TiO2(110) (rutile, initially clean) following 1:2 O-to-Cl exchange of 3.5 O/nm² (1.15 nm² slab cell) was studied in r2SCAN+rVV10 (remark: sensitive to the slab's thickness), where its number of back bonds broken in the simulation cell equals 0.0.